Simulation summary

| Crystal | Symmetry | System | Theory | Remark | Result |
|---|---|---|---|---|---|
| hexagonal iron monoantimonide | P6₃/mmc | ferromagnetic | GGA-PBE | - | D(E) averaged from about 0.4 eV below to about 0.4 eV above E_F 0.974 states/eV per atom; spin polarization around the Fermi energy -42.63 %; largest atomic spin magnetic moment 1.395 Bohr magnetons |
| trigonal Co₂GeNi₆Si₃ | P3m1 | pressure: 15 GPa | GGA-PBE | - | D(E) averaged from about 0.4 eV below to about 0.4 eV above E_F 0.589 states/eV per atom |
| orthorhombic N₇Ti₄Zr₃ | Immm | (100) biaxial strain, ε = -1% | r²SCAN | - | D(E) averaged from about 0.4 eV below to about 0.4 eV above E_F 0.378 states/eV per atom |
| Bi2Sr2MgCu2O8 | I4/mmm | at 3 GPa | PBE+D3(BJ) | doubtful | D(E) averaged from about 0.4 eV below to about 0.4 eV above E_F 0.163 states/eV per atom |
| trigonal N₆Nb₃Ta₂Ti | P3m1 | - | GGA-PBEsol | - | D(E) averaged from about 0.4 eV below to about 0.4 eV above E_F 0.301 states/eV per atom |
| trigonal AlCCrTi | P3m1 | uniaxially strained by +3% along [0001] | r²SCAN | - | D(E) averaged from about 0.4 eV below to about 0.4 eV above E_F 0.611 states/eV per atom |
| cubic Mn₄PdZn₃ | Im3̄m | - | AM05 | - | D(E) averaged from about 0.4 eV below to about 0.4 eV above E_F 0.696 states/eV per atom; largest atomic spin magnetic moment 3.165 Bohr magnetons |
| trigonal Cu₇MgS₆Se₂ | P3m1 | - | r2SCAN+D4 | - | D(E) averaged from about 0.4 eV below to about 0.4 eV above E_F 0.724 states/eV per atom |
| m-B₃Ni₄ | - | (100) biaxial strain, ε_∥ = +2%, ε_⊥ = 0 | vdW-DF-C09 | - | D(E) averaged from about 0.4 eV below to about 0.4 eV above E_F 0.448 states/eV per atom; E_strained − E_unstrained 10.76 meV/atom; avg. in-plane stress (+ = tension) 9.473 GPa |
| hexagonal ordered Ta₀.₅Nb₀.₅Co₂ | P6̄m2 | (0001) biaxial strain, ε = +1.2% | GGA-PBEsol | - | D(E) averaged from about 0.4 eV below to about 0.4 eV above E_F 1.384 states/eV per atom; spin polarization around the Fermi energy -10.25 %; E_strained − E_unstrained 3.776 meV/atom |
| monoclinic Mo₂S₅Se₃Ta₂ | Pm | - | PBE+D3(BJ) | doubtful | D(E) averaged from about 0.4 eV below to about 0.4 eV above E_F 0.462 states/eV per atom |
| monoclinic CCrNTi | Cm | - | revPBE | - | D(E) averaged from about 0.4 eV below to about 0.4 eV above E_F 0.333 states/eV per atom; largest atomic spin magnetic moment 1.732 Bohr magnetons |